First-principles data

## Al2Sc [Fd-3m], free-standing 0.69 nm thick (100) film, 7 atomic layers, both faces Al-terminated, 300 K, current along the less conductive in-plane <110> axis
r2SCAN meta-GGA results
remark: not checked against measurements; the relaxation wasn't fully converged; magnetic here, unlike the bulk, perhaps spuriously; functionals differ widely on its moments
Sharvin conductance per unit width with E_F shifted by -0.2 eV: 3.83 G₀/nm
Sharvin conductance per unit width with E_F shifted by -0.1 eV: 4.27 G₀/nm
Sharvin conductance per unit width with E_F shifted by +0.1 eV: 2.42 G₀/nm
Sharvin conductance per unit width with E_F shifted by +0.2 eV: 2.42 G₀/nm

## TaAs (tantalum arsenide) [I41md, No. 109], free-standing (001) slab, 0.59 nm thick,, 4 atomic planes, different top and bottom terminations (top: Ta), ordered array of 8.4 O adatoms per nm² on the upper surface, at 300 K, current flow in the poorer-conducting in-plane ⟨100⟩ direction
RPBE on rescaled r2SCAN geometries results
remark: not checked against measurements
ballistic conductance divided by width (G_b/W): 2.80 G₀/nm
ballistic conductance per unit area: 0.366 ×10¹⁵ S/m²
area-normalized ballistic conductance relative to bulk: 9.05
conductivity relative to bulk at the same constant relaxation time: 7.93
ballistic conductance normalised by that of the bare film for the same transport direction: 0.596

## Ni [Fm-3m], free-standing 3 nm thick (111) film, 15 atomic layers, 300 K, current along [1-21]
RPBE on rescaled PBEsol geometries results
remark: not checked against measurements
Sharvin conductance per unit width with E_F shifted by -0.2 eV: 56.4 G₀/nm
Sharvin conductance per unit width with E_F shifted by -0.1 eV: 57.2 G₀/nm
Sharvin conductance per unit width with E_F shifted by +0.1 eV: 59.6 G₀/nm
Sharvin conductance per unit width with E_F shifted by +0.2 eV: 52.8 G₀/nm

## TiSi2 [Cmcm], free-standing 0.71 nm thick (001) film, 4 atomic layers, 300 K, current along [100]
PBEsol on rescaled r2SCAN geometries results
remark: not checked against measurements
Sharvin conductance per unit width with E_F shifted by -0.2 eV: 4.78 G₀/nm
Sharvin conductance per unit width with E_F shifted by -0.1 eV: 4.75 G₀/nm
Sharvin conductance per unit width with E_F shifted by +0.1 eV: 4.49 G₀/nm
Sharvin conductance per unit width with E_F shifted by +0.2 eV: 3.51 G₀/nm

## OsAl [Pm-3m, No. 221], free-standing (111) slab, 1.12 nm thick,, 13 atomic layers thick, Al-terminated top and bottom, current in the [1-21] direction at 300 K
PBEsol on rescaled r2SCAN geometries results
remark: not checked against measurements
Sharvin conductance per unit width with E_F shifted by -0.2 eV: 12.0 G₀/nm
Sharvin conductance per unit width with E_F shifted by -0.1 eV: 12.3 G₀/nm
Sharvin conductance per unit width with E_F shifted by +0.1 eV: 10.1 G₀/nm
Sharvin conductance per unit width with E_F shifted by +0.2 eV: 10.0 G₀/nm

## WC [P-6m2], free-standing 0.71 nm thick (0001) film, 5 atomic layers, both faces W-terminated, with 6.8 F atoms/nm² adsorbed in an ordered layer on the top face, 300 K, current along [1-100]
r2SCAN meta-GGA results
remark: not checked against measurements
ballistic conductance divided by width (G_b/W): 5.13 G₀/nm
ballistic conductance per unit area: 0.560 ×10¹⁵ S/m²
area-normalized ballistic conductance relative to bulk: 2.12
conductivity relative to bulk at the same constant relaxation time: 1.47
ballistic conductance normalised by that of the bare film for the same transport direction: 1.09

## TaC (tantalum carbide) [Fm-3m, No. 225], free-standing (111) slab, 0.39 nm thick,, 3 atomic layers thick, Ta-terminated top and bottom, current in the [1-21] direction at 300 K
PBEsol + non-self-consistent spin-orbit coupling on rescaled r2SCAN geometries results
remark: not checked against measurements
ballistic conductance divided by width (G_b/W): 4.74 G₀/nm
ballistic conductance per unit area: 0.955 ×10¹⁵ S/m²
area-normalized ballistic conductance relative to bulk: 0.859
conductivity relative to bulk at the same constant relaxation time: 0.309

## PtAl [P213, No. 198], free-standing (100) slab, 1.22 nm thick,, 10 atomic planes, top and bottom Al/Pt-terminated and truncated 0.92 Å above the next Al/Pt plane, ordered H adatoms on the top face at a coverage of 4.2 nm⁻², 300 K, in-plane transport along the less conducting <100> axis
PBEsol on rescaled r2SCAN geometries results
remark: not checked against measurements
Sharvin conductance per unit width with E_F shifted by -0.2 eV: 4.15 G₀/nm
Sharvin conductance per unit width with E_F shifted by -0.1 eV: 4.02 G₀/nm
Sharvin conductance per unit width with E_F shifted by +0.1 eV: 4.92 G₀/nm
Sharvin conductance per unit width with E_F shifted by +0.2 eV: 5.11 G₀/nm

## Al3Zr (zirconium trialuminide) [I4/mmm, No. 139], free-standing (001) slab, 1.94 nm thick,, D0₂₃, 13 layers, double-sided Al termination with the cleavage plane 2.14 Å above the next Al/Zr layer, 300 K, conduction along [010]
r2SCAN meta-GGA results
remark: not checked against measurements
ballistic conductance divided by width (G_b/W): 12.4 G₀/nm
ballistic conductance per unit area: 0.497 ×10¹⁵ S/m²
area-normalized ballistic conductance relative to bulk: 1.14
conductivity relative to bulk at the same constant relaxation time: 1.03

## TaSi2 (tantalum disilicide) [P6222, No. 180], free-standing (0001) slab, 1.75 nm thick,, 8-layer slab at 300 K, current in the [10-10] direction
PBEsol on rescaled r2SCAN geometries results
remark: not checked against measurements
ballistic conductance divided by width (G_b/W): 9.86 G₀/nm
ballistic conductance per unit area: 0.438 ×10¹⁵ S/m²
area-normalized ballistic conductance relative to bulk: 1.22
conductivity relative to bulk at the same constant relaxation time: 0.858

## HfN (hafnium nitride) [Fm-3m, No. 225], free-standing (100) slab, 0.45 nm thick,, 2-layer slab at 300 K, current in the [011] direction
PBEsol on rescaled r2SCAN geometries results
remark: not checked against measurements
ballistic conductance divided by width (G_b/W): 7.87 G₀/nm
ballistic conductance per unit area: 1.36 ×10¹⁵ S/m²
area-normalized ballistic conductance relative to bulk: 1.16
conductivity relative to bulk at the same constant relaxation time: 0.857

## Ru2Al3 [I4/mmm, No. 139], free-standing (110) slab, 0.87 nm thick,, 4-layer slab at 300 K, current in the [1-10] direction
RPBE on rescaled r2SCAN geometries results
remark: not checked against measurements
ballistic conductance divided by width (G_b/W): 5.75 G₀/nm
ballistic conductance per unit area: 0.506 ×10¹⁵ S/m²
area-normalized ballistic conductance relative to bulk: 1.01
conductivity relative to bulk at the same constant relaxation time: 0.683

## Al3Ir [P63/mmc, No. 194], free-standing (11-20) slab, 0.64 nm thick,, 3-layer slab at 300 K, current in the [0001] direction
RPBE on rescaled r2SCAN geometries results
remark: not checked against measurements
Sharvin conductance per unit width with E_F shifted by -0.2 eV: 3.88 G₀/nm
Sharvin conductance per unit width with E_F shifted by -0.1 eV: 3.48 G₀/nm
Sharvin conductance per unit width with E_F shifted by +0.1 eV: 3.50 G₀/nm
Sharvin conductance per unit width with E_F shifted by +0.2 eV: 3.15 G₀/nm

## Al3Ti (titanium trialuminide) [I4/mmm, No. 139], free-standing (001) slab, 3.21 nm thick,, D0_22, 15-layer slab with Al termination on both sides, T = 300 K, transport along [110]
r2SCAN meta-GGA results
remark: not checked against measurements
Sharvin conductance per unit width with E_F shifted by -0.2 eV: 18.6 G₀/nm
Sharvin conductance per unit width with E_F shifted by -0.1 eV: 16.9 G₀/nm
Sharvin conductance per unit width with E_F shifted by +0.1 eV: 15.3 G₀/nm
Sharvin conductance per unit width with E_F shifted by +0.2 eV: 14.8 G₀/nm

## TaN (tantalum nitride) [P-6m2, No. 187], free-standing (0001) slab, 1.3 nm thick,, conduction along [1-100] at 300 K, ordered array of 6.7 oxygen adatoms per nm² on the upper face of 9 atomic layers ending in tantalum on both sides
PBEsol on rescaled r2SCAN geometries results
remark: not checked against measurements; a slightly lower magnetic state may exist
ballistic conductance divided by width (G_b/W): 7.64 G₀/nm
ballistic conductance per unit area: 0.458 ×10¹⁵ S/m²
area-normalized ballistic conductance relative to bulk: 9.87
conductivity relative to bulk at the same constant relaxation time: 9.28

## Re (rhenium) [P63/mmc, No. 194], free-standing (0001) slab, 2.9 nm thick,, 13-layer slab at 300 K, current in the [11-20] direction
PBEsol + non-self-consistent spin-orbit coupling on rescaled r2SCAN geometries results
remark: not checked against measurements; a lower magnetic state may have been missed
Sharvin conductance per unit width with E_F shifted by -0.2 eV: 44.2 G₀/nm
Sharvin conductance per unit width with E_F shifted by -0.1 eV: 41.3 G₀/nm
Sharvin conductance per unit width with E_F shifted by +0.1 eV: 36.4 G₀/nm
Sharvin conductance per unit width with E_F shifted by +0.2 eV: 35.3 G₀/nm

## Cu (copper) [Fm-3m, No. 225], free-standing (111) slab, 3.1 nm thick,, 15 layers of atoms, upper face decorated with ordered oxygen adatoms (9 nm⁻²), J ∥ [10-1], T = 300 K
r2SCAN meta-GGA results
remark: not checked against measurements; magnetic here, unlike the bulk, perhaps spuriously; functionals differ widely on its moments
Sharvin conductance per unit width with E_F shifted by -0.2 eV: 33.2 G₀/nm
Sharvin conductance per unit width with E_F shifted by -0.1 eV: 33.1 G₀/nm
Sharvin conductance per unit width with E_F shifted by +0.1 eV: 33.4 G₀/nm
Sharvin conductance per unit width with E_F shifted by +0.2 eV: 32.2 G₀/nm

## TaP (tantalum phosphide) [I41md, No. 109], free-standing (112) slab, 3.04 nm thick,, asymmetric slab of 28 atomic layers, Ta-terminated top surface, T = 300 K, transport along [1-10]
PBEsol + non-self-consistent spin-orbit coupling on rescaled r2SCAN geometries results
remark: not checked against measurements; functionals differ widely on its moments
Sharvin conductance per unit width with E_F shifted by -0.2 eV: 3.63 G₀/nm
Sharvin conductance per unit width with E_F shifted by -0.1 eV: 4.27 G₀/nm
Sharvin conductance per unit width with E_F shifted by +0.1 eV: 3.62 G₀/nm
Sharvin conductance per unit width with E_F shifted by +0.2 eV: 4.37 G₀/nm

## PtSi (platinum silicide) [Pnma, No. 62], free-standing (001) slab, 1.79 nm thick,, 24 atomic layers thick, terminated on each side by Si 0.66 Å above the next Pt plane before relaxation, current in the [010] direction at 300 K
r2SCAN meta-GGA results
remark: not checked against measurements
Sharvin conductance per unit width with E_F shifted by -0.2 eV: 11.8 G₀/nm
Sharvin conductance per unit width with E_F shifted by -0.1 eV: 11.0 G₀/nm
Sharvin conductance per unit width with E_F shifted by +0.1 eV: 9.88 G₀/nm
Sharvin conductance per unit width with E_F shifted by +0.2 eV: 9.76 G₀/nm

## WSi2 (tungsten disilicide) [I4/mmm, No. 139], free-standing (110) slab, 1.14 nm thick,, 5 layers of atoms, upper face decorated with ordered hydrogen adatoms (5.6 nm⁻²), J ∥ [1-1-1], T = 300 K
PBEsol + non-self-consistent spin-orbit coupling on rescaled r2SCAN geometries results
remark: not checked against measurements
Sharvin conductance per unit width with E_F shifted by -0.2 eV: 8.35 G₀/nm
Sharvin conductance per unit width with E_F shifted by -0.1 eV: 7.69 G₀/nm
Sharvin conductance per unit width with E_F shifted by +0.1 eV: 5.78 G₀/nm
Sharvin conductance per unit width with E_F shifted by +0.2 eV: 5.35 G₀/nm

## AuAl2 [Fm-3m], free-standing 0.5 nm thick (100) film, 3 atomic layers, both faces Al-terminated, 300 K, current along [001]
PBEsol + non-self-consistent spin-orbit coupling on rescaled r2SCAN geometries results
remark: not checked against measurements
ballistic conductance divided by width (G_b/W): 6.14 G₀/nm
ballistic conductance per unit area: 0.952 ×10¹⁵ S/m²
area-normalized ballistic conductance relative to bulk: 1.44
conductivity relative to bulk at the same constant relaxation time: 1.18

## IrSi (iridium monosilicide) [Pnma, No. 62], free-standing (101) slab, 1.25 nm thick,, 18 atomic layers thick, terminated on each side by Ir 0.21 Å above the next Si plane before relaxation, current in the [010] direction at 300 K
PBEsol on rescaled r2SCAN geometries results
remark: not checked against measurements; functionals differ widely on its moments
ballistic conductance divided by width (G_b/W): 10.1 G₀/nm
ballistic conductance per unit area: 0.631 ×10¹⁵ S/m²
area-normalized ballistic conductance relative to bulk: 0.910
conductivity relative to bulk at the same constant relaxation time: 0.711

## W2N [I41/amd], free-standing 0.39 nm thick (001) film, 6 atomic layers, both faces W-terminated and cut 0.14 Å above the next N layer, 300 K, current along the less conductive in-plane <100> axis
PBEsol on rescaled r2SCAN geometries results
remark: not checked against measurements
Sharvin conductance per unit width with E_F shifted by -0.2 eV: 1.68 G₀/nm
Sharvin conductance per unit width with E_F shifted by -0.1 eV: 1.25 G₀/nm
Sharvin conductance per unit width with E_F shifted by +0.1 eV: 2.84 G₀/nm
Sharvin conductance per unit width with E_F shifted by +0.2 eV: 2.93 G₀/nm

## Ti (titanium) [P63/mmc, No. 194], free-standing (0001) slab, 0.46 nm thick,, 2-layer slab at 300 K, current in the [11-20] direction
PBEsol on rescaled r2SCAN geometries results
remark: not checked against measurements
Sharvin conductance per unit width with E_F shifted by -0.2 eV: 6.03 G₀/nm
Sharvin conductance per unit width with E_F shifted by -0.1 eV: 7.29 G₀/nm
Sharvin conductance per unit width with E_F shifted by +0.1 eV: 7.47 G₀/nm
Sharvin conductance per unit width with E_F shifted by +0.2 eV: 6.78 G₀/nm

## Pt2Al3 [P-3m1, No. 164], free-standing (10-10) slab, 1.9 nm thick,, 16 atomic layers thick, Al-terminated top and bottom, current in the [1-210] direction at 300 K
PBEsol on rescaled r2SCAN geometries results
remark: not checked against measurements
ballistic conductance divided by width (G_b/W): 9.66 G₀/nm
ballistic conductance per unit area: 0.395 ×10¹⁵ S/m²
area-normalized ballistic conductance relative to bulk: 0.815
conductivity relative to bulk at the same constant relaxation time: 0.750

## NbAs (niobium arsenide) [I41md, No. 109], free-standing (112) slab, 0.68 nm thick,, 6-atomic-layer slab with inequivalent surfaces, ordered Cl overlayer adsorbed on the Nb-terminated top at a coverage of 3.2 atoms nm⁻², current in the [11-1] direction at 300 K
PBEsol on rescaled r2SCAN geometries results
remark: not checked against measurements; functionals differ widely on its moments
ballistic conductance divided by width (G_b/W): 2.89 G₀/nm
ballistic conductance per unit area: 0.332 ×10¹⁵ S/m²
area-normalized ballistic conductance relative to bulk: 10.2
conductivity relative to bulk at the same constant relaxation time: 5.29
relative contribution of the majority spin channel to the total ballistic conductance: 54 %
ballistic conductance normalised by that of the bare film for the same transport direction: 0.791

## OsSi (osmium monosilicide) [Pm-3m, No. 221], free-standing (110) slab, 0.21 nm thick,, 1 monolayer, 300 K, transport along [1-10]
RPBE on rescaled r2SCAN geometries results
remark: not checked against measurements
Sharvin conductance per unit width with E_F shifted by -0.2 eV: 4.45 G₀/nm
Sharvin conductance per unit width with E_F shifted by -0.1 eV: 4.24 G₀/nm
Sharvin conductance per unit width with E_F shifted by +0.1 eV: 3.75 G₀/nm
Sharvin conductance per unit width with E_F shifted by +0.2 eV: 3.63 G₀/nm

## TiN (titanium nitride) [Fm-3m, No. 225], free-standing (100) slab, 1.06 nm thick,, 5 layers of atoms, upper face decorated with ordered fluorine adatoms (5.6 nm⁻²), J ∥ [011], T = 300 K
PBEsol on rescaled r2SCAN geometries results
remark: not checked against measurements
Sharvin conductance per unit width with E_F shifted by -0.2 eV: 13.1 G₀/nm
Sharvin conductance per unit width with E_F shifted by -0.1 eV: 13.7 G₀/nm
Sharvin conductance per unit width with E_F shifted by +0.1 eV: 16.2 G₀/nm
Sharvin conductance per unit width with E_F shifted by +0.2 eV: 16.6 G₀/nm

## MoP [P-6m2], free-standing 0.65 nm thick (11-20) film, 4 atomic layers, with 5.6 Cl atoms/nm² adsorbed in an ordered layer on the top face, 300 K, current along [0001]
RPBE on rescaled r2SCAN geometries results
remark: not checked against measurements; functionals differ widely on its moments; the adsorbed atoms are so close that they probably repel and overlap
Sharvin conductance per unit width with E_F shifted by -0.2 eV: 4.54 G₀/nm
Sharvin conductance per unit width with E_F shifted by -0.1 eV: 4.67 G₀/nm
Sharvin conductance per unit width with E_F shifted by +0.1 eV: 4.47 G₀/nm
Sharvin conductance per unit width with E_F shifted by +0.2 eV: 5.07 G₀/nm

## NbP (niobium phosphide) [I41md, No. 109], free-standing (112) slab, 1.09 nm thick,, 10-atomic-layer slab with inequivalent surfaces, ordered H overlayer adsorbed on the Nb-terminated top at a coverage of 3.4 atoms nm⁻², current in the [11-1] direction at 300 K
PBEsol on rescaled r2SCAN geometries results
remark: not checked against measurements; functionals differ widely on its moments
ballistic conductance divided by width (G_b/W): 2.52 G₀/nm
ballistic conductance per unit area: 0.180 ×10¹⁵ S/m²
area-normalized ballistic conductance relative to bulk: 4.69
conductivity relative to bulk at the same constant relaxation time: 2.68
ballistic conductance normalised by that of the bare film for the same transport direction: 1.06

## ZrN (zirconium nitride) [Fm-3m, No. 225], free-standing (110) slab, 1.13 nm thick,, 7-layer slab at 300 K, current in the [1-10] direction
RPBE on rescaled r2SCAN geometries results
remark: not checked against measurements
Sharvin conductance per unit width with E_F shifted by -0.2 eV: 10.4 G₀/nm
Sharvin conductance per unit width with E_F shifted by -0.1 eV: 10.6 G₀/nm
Sharvin conductance per unit width with E_F shifted by +0.1 eV: 11.7 G₀/nm
Sharvin conductance per unit width with E_F shifted by +0.2 eV: 11.6 G₀/nm

## Ta2N (ditantalum nitride) [P-3m1, No. 164], free-standing (10-10) slab, 1.78 nm thick,, 20 atomic layers, symmetric Ta termination, as-cut d_12 = 0.89 Å to the subsurface Ta layer, T = 300 K, I ∥ [1-210]
PBEsol on rescaled r2SCAN geometries results
remark: not checked against measurements; functionals differ widely on its moments
Sharvin conductance per unit width with E_F shifted by -0.2 eV: 12.3 G₀/nm
Sharvin conductance per unit width with E_F shifted by -0.1 eV: 12.6 G₀/nm
Sharvin conductance per unit width with E_F shifted by +0.1 eV: 13.4 G₀/nm
Sharvin conductance per unit width with E_F shifted by +0.2 eV: 13.8 G₀/nm